Relaxed structures from a DFT study of Ru on Pt's site at the top of the slip by 1/6[11-2] on (111) in Pt (Fm-3m)

They can include metastable forms and reference structures, such as a clean host or a free molecule. Learned potentials proposed many of the starting structures, and made any amorphous part.

A guest at one site (Pt119Ru, net moment 8.6 μB), relaxed in r2SCAN with the slip held:
120
Lattice="8.3613 -4.8274 0 0 9.6548 0 -0.1672 1.5126 22.8473" pbc="T T T"
Pt 5.563 -1.606 1.098
Pt 8.348 -1.601 1.092
Pt 1.408 0.813 1.12
Pt 4.166 0.813 1.12
Pt 6.959 0.813 1.098
Pt 2.787 3.202 1.121
Pt 5.588 3.226 1.092
Pt 1.39 5.62 1.098
Pt 4.184 5.62 1.098
Pt 6.977 5.64 1.098
Pt 0.011 8.049 1.098
Pt 2.787 8.029 1.092
Pt 4.169 -0.784 3.368
Pt 6.969 -0.805 3.369
Pt 0.025 1.609 3.369
Ru 2.787 1.608 3.367
Pt 5.549 1.609 3.368
Pt 1.406 4.002 3.369
Pt 4.168 4.002 3.369
Pt 6.967 4.023 3.369
Pt -0.001 6.437 3.369
Pt 2.787 6.437 3.37
Pt 5.575 6.437 3.369
Pt 1.405 8.871 3.368
Pt 6.979 -2.422 5.637
Pt 2.787 0.017 5.611
Pt 5.588 -0.008 5.642
Pt 1.409 2.404 5.612
Pt 4.165 2.405 5.612
Pt 6.957 2.405 5.637
Pt 0.013 4.824 5.637
Pt 2.787 4.844 5.643
Pt 5.561 4.824 5.637
Pt 1.39 7.254 5.637
Pt 4.184 7.254 5.636
Pt -0.014 9.647 5.642
Pt 5.581 -1.611 7.91
Pt 1.392 0.803 7.893
Pt 4.182 0.804 7.893
Pt 6.973 0.8 7.91
Pt 0.006 3.216 7.904
Pt 2.787 3.22 7.895
Pt 5.568 3.216 7.904
Pt 1.395 5.639 7.911
Pt 4.179 5.639 7.911
Pt 6.963 5.627 7.911
Pt -0.007 8.043 7.91
Pt 2.787 8.051 7.903
Pt 4.176 -0.806 10.203
Pt 6.96 -0.801 10.215
Pt 0.001 1.613 10.204
Pt 2.787 1.609 10.196
Pt 5.574 1.613 10.204
Pt 1.39 4.02 10.205
Pt 4.184 4.021 10.205
Pt 6.976 4.028 10.215
Pt 0 6.436 10.211
Pt 2.786 6.428 10.216
Pt 5.574 6.436 10.21
Pt 1.397 8.849 10.203
Pt 5.406 -1.705 12.546
Pt 8.194 -1.706 12.547
Pt 1.227 0.708 12.542
Pt 4.013 0.708 12.541
Pt 6.8 0.709 12.548
Pt 2.62 3.121 12.544
Pt 5.407 3.122 12.547
Pt 8.195 3.122 12.548
Pt 1.226 5.534 12.549
Pt 6.8 5.537 12.548
Pt 2.62 7.948 12.546
Pt 4.014 5.534 12.55
Pt 8.195 -3.315 14.847
Pt 4.014 -0.901 14.845
Pt 6.801 -0.902 14.847
Pt 2.62 1.513 14.846
Pt 5.406 1.512 14.846
Pt 8.194 1.513 14.847
Pt 1.227 3.926 14.849
Pt 4.013 3.926 14.849
Pt 6.8 3.926 14.847
Pt 2.62 6.341 14.848
Pt 5.407 6.34 14.848
Pt 1.226 8.754 14.845
Pt 6.801 -2.51 17.115
Pt 2.62 -0.094 17.114
Pt 5.406 -0.097 17.115
Pt 8.196 -0.098 17.116
Pt 1.227 2.318 17.119
Pt 4.013 2.317 17.119
Pt 6.8 2.317 17.115
Pt 2.62 4.73 17.12
Pt 5.405 4.73 17.116
Pt 8.195 4.731 17.115
Pt 1.226 7.144 17.115
Pt 4.013 7.144 17.115
Pt 5.407 -1.706 19.387
Pt 8.195 -1.707 19.393
Pt 1.225 0.71 19.392
Pt 4.014 0.71 19.392
Pt 6.803 0.706 19.383
Pt 2.62 3.122 19.399
Pt 5.406 3.121 19.393
Pt 8.194 3.122 19.387
Pt 1.228 5.535 19.393
Pt 4.012 5.535 19.393
Pt 6.798 5.534 19.383
Pt 2.62 7.952 19.382
Pt 8.198 -3.313 21.67
Pt 4.012 -0.907 21.663
Pt 6.796 -0.897 21.663
Pt 2.62 1.51 21.678
Pt 5.404 1.515 21.669
Pt 8.188 1.515 21.663
Pt 1.225 3.927 21.679
Pt 4.015 3.927 21.679
Pt 6.805 3.931 21.663
Pt 2.62 6.336 21.67
Pt 5.413 6.342 21.663
Pt 1.227 8.748 21.663

A guest at one site (Pt119Ru, net moment 8.5 μB), relaxed in r2SCAN with the slip held:
120
Lattice="8.3613 -4.8274 0 0 9.6548 0 -0.1672 1.5126 22.8473" pbc="T T T"
Pt 5.574 -1.61 1.093
Ru 1.394 0.806 1.092
Pt 4.156 0.804 1.093
Pt 6.967 0.804 1.093
Pt 0.012 3.197 1.094
Pt 2.775 3.198 1.094
Pt 5.574 3.218 1.093
Pt 1.394 5.632 1.093
Pt 4.181 5.632 1.093
Pt 6.993 5.631 1.093
Pt 0.012 8.066 1.092
Pt 2.775 8.066 1.092
Pt 0.015 1.6 3.34
Pt 2.772 1.6 3.34
Pt 1.393 8.867 3.339
Pt 4.194 -0.813 3.369
Pt 6.98 -0.808 3.364
Pt 5.564 1.6 3.364
Pt 1.394 4.039 3.37
Pt 4.168 4.019 3.364
Pt 6.954 4.015 3.37
Pt -0.004 6.449 3.364
Pt 2.791 6.449 3.364
Pt 5.584 6.428 3.364
Pt 6.973 -2.416 5.635
Pt 2.788 -0.001 5.625
Pt 5.579 -0.004 5.641
Pt 1.394 2.415 5.626
Pt 4.176 2.411 5.634
Pt 6.961 2.412 5.641
Pt 0.001 4.834 5.642
Pt 2.786 4.834 5.642
Pt 5.57 4.823 5.641
Pt 1.394 7.246 5.634
Pt 4.188 7.239 5.641
Pt -0.001 9.654 5.625
Pt 5.572 -1.608 7.914
Pt 1.394 0.805 7.898
Pt 4.179 0.806 7.904
Pt 6.967 0.804 7.911
Pt 0 3.217 7.905
Pt 2.788 3.217 7.905
Pt 5.576 3.22 7.914
Pt 1.393 5.629 7.914
Pt 4.181 5.632 7.911
Pt 6.969 5.633 7.905
Pt 0.002 8.046 7.904
Pt 2.785 8.046 7.904
Pt 4.178 -0.803 10.209
Pt 6.967 -0.805 10.21
Pt 0 1.609 10.207
Pt 2.787 1.61 10.206
Pt 5.575 1.61 10.209
Pt 1.394 4.021 10.211
Pt 4.182 4.023 10.21
Pt 6.97 4.023 10.209
Pt 0.001 6.435 10.209
Pt 2.786 6.436 10.209
Pt 5.574 6.437 10.209
Pt 1.393 8.851 10.205
Pt 5.408 -1.706 12.547
Pt 8.194 -1.706 12.549
Pt 1.226 0.707 12.548
Pt 4.014 0.707 12.546
Pt 6.801 0.709 12.548
Pt 2.619 3.121 12.549
Pt 5.406 3.122 12.547
Pt 8.194 3.122 12.546
Pt 1.226 5.536 12.549
Pt 4.013 5.536 12.547
Pt 6.8 5.535 12.547
Pt 2.62 7.95 12.545
Pt 4.013 -0.901 14.846
Pt 6.803 -0.902 14.848
Pt 5.406 1.513 14.847
Pt 8.194 1.513 14.847
Pt 4.011 3.925 14.847
Pt 6.801 3.926 14.846
Pt 2.62 6.34 14.847
Pt 5.408 6.34 14.847
Pt 1.227 8.756 14.846
Pt 8.195 -3.315 14.851
Pt 2.619 1.512 14.851
Pt 1.226 3.926 14.852
Pt 6.802 -2.511 17.121
Pt 2.62 -0.095 17.121
Pt 5.409 -0.099 17.111
Pt 8.196 -0.097 17.121
Pt 1.226 2.318 17.128
Pt 4.012 2.316 17.121
Pt 6.8 2.317 17.114
Pt 2.618 4.731 17.121
Pt 5.404 4.729 17.111
Pt 8.193 4.733 17.121
Pt 1.226 7.148 17.111
Pt 4.013 7.144 17.114
Pt 5.402 -1.702 19.388
Pt 8.193 -1.705 19.404
Pt 1.226 0.706 19.403
Pt 4.01 0.71 19.394
Pt 6.794 0.71 19.387
Pt 2.621 3.122 19.403
Pt 5.411 3.126 19.387
Pt 8.195 3.116 19.387
Pt 1.226 5.531 19.394
Pt 4.02 5.537 19.387
Pt 6.804 5.538 19.394
Pt 2.619 7.943 19.387
Pt 4.002 -0.897 21.668
Pt 6.787 -0.893 21.663
Pt -0.153 1.521 21.691
Pt 2.605 1.521 21.691
Pt 5.398 1.522 21.668
Pt 8.191 1.5 21.668
Pt 1.226 3.909 21.692
Pt 4.027 3.935 21.663
Pt 6.812 3.93 21.668
Pt 2.623 6.328 21.668
Pt 5.416 6.349 21.668
Pt 1.226 8.737 21.662
